## WCu5 (C2/m)
PET-OMat-S (machine-learned potential) results
volume: 12.7 A^3/atom

## SrZnC2O6 (R-3)
WC results
volume: 11.5 A^3/atom